Computed values

Compound & Symmetry & System & Method & Remark & Result \\
\hline
MgCu2SnSe4 & C2/m & (100) surface, 12.6 Å film & GGA-PBE & - & mean distance to the nearest neighbour 2.517 Å; distance between the film's outermost nuclei 9.988 Å; shortest distance between two atoms 2.334 Å \\
HfOS & P213 & (0 0 1) slab, d_slab = 11.3 Å & GGA-PBEsol & - & mean distance to the nearest neighbour 2.156 Å; distance between the film's outermost nuclei 9.752 Å; shortest distance between two atoms 1.894 Å \\
In2AlAs2Sb & P3m1 & (11-20) slab, d_slab = 6.5 Å & GGA-PBE & - & ionization potential 5.0 eV \\
SnPtSe4 & Imma & - & GGA-PBE & without LO-TO splitting & highest zone-center phonon 220 cm-1 \\
Sr2VO4 & - & (001) film, ca. 13 Å thick & GGA-PBEsol & - & lattice constant a 3.778 Å; mean distance to the nearest neighbour 2.101 Å; height between the outermost atoms 10.25 Å \\
Al2NP & R3m & (11-20) slab, d_slab = 5.2 Å & PBE+D3 & - & electron affinity 4.4 eV \\
SiGe5N8 & Pm & neutral Si-on-Ge antisite (site 5 of 5), 28-atom cell, chemical potentials of the pure elements & GGA-PBEsol & - & formation energy -2.3 eV \\
Pt2GeSi & P21/m & (0 1 0) slab, d_slab = 3.7 Å & GGA-PBE & - & density of states within about 0.2 eV of the Fermi level 0.615 states/eV per atom \\
AlCu & - & (001) film, around 13 Å in thickness, indices relative to the ordered structure's axes, outermost Cu exchanged for Au & GGA-PBE & - & density of states within about 0.2 eV of the Fermi level 0.304 states/eV per atom \\
GeBi2Te4 & R-3m & sheet, 2 layers & rev-vdW-DF2 & - & electron affinity 4.4 eV \\
Co2NiSi6 & P-3m1 & (10-10) slab, d_slab = 9.9 Å & r²SCAN & - & work function 5.0 eV \\
B33 ZrNi & Cmcm & (001) surface, 12.2 Å film & revPBE & - & work function 3.1 eV \\
Au4Ag & Immm & (001) surface, 22.1 Å film & PBE+D3(BJ) & doubtful: it includes the strain energy of another functional's geometry & surface energy 1.5 J/m2 \\
Na4CuPdF8 & P-1 & - & GGA-PBEsol & - & lattice constant a 3.328 Å; lattice constant b 5.803 Å; lattice constant c 9.316 Å \\
Hf2SnSiO8 & I-4m2 & neutral Hf-site vacancy (4-fold site), 24-atom cell, chemical potentials of the pure elements & MACE-MPA-0 (machine-learned potential) & - & formation energy 16.8 eV \\
InGaN2 & P3m1 & (11-20) slab, d_slab = 8.5 Å & GGA-PBE & - & mean distance to the nearest neighbour 1.979 Å; distance between the film's outermost nuclei 7.138 Å; shortest distance between two atoms 1.866 Å \\